Simulation summary

compound & system & functional & remark & log10 of the forward rate constant from the adsorbed state (s⁻¹) at 250 °C \\
\hline
amorphous HfO2 with 6.7 OH per 100 Å² of surface & reaction O-H* + Hf(NEtMe)4 → O-Hf(NEtMe)3* + HNEtMe (Hf(NEtMe)4 = tetrakis(ethylmethylamido)hafnium) at a full inhibitor layer of ethanol (bound by EtOH + OH* → C2H5O* + H2O; 5.9 per nm²), less one molecule per cell,, 1.19 nm² periodic slab, gas held at 10 Pa & transition-state theory on HSE06-D3(BJ)//r2SCAN+rVV10 & not checked against measurements; crowded by its periodic images; one patch of a glass that a learned potential made; with estimated vibrations & -12.6 \\